Computed values

Within r2SCAN+rVV10, KF(100)/hexagonal GaN(10-10), fit 2 is found to have a work per unit area to separate the interface into two free surfaces of 0.625 J m⁻², a shortest film–substrate distance of 2.00 Å and an interfacial dipole of -2.92 eV.

Within r2SCAN, ZnGa6GeP8 (103) (P-42m) is found to have a surface energy γ of 1.11 J m⁻².